First-principles data

formula & functional & remark & energy change of the surface reaction, each species adsorbed on its own [eV] \\
\hline
decomposition of surface-bound CH3NH2 to surface-bound CH2NH2 and hydrogen adatom on Pt(111) & optB88-vdW//rev-vdW-DF2 & not checked against measurements & 0.05 \\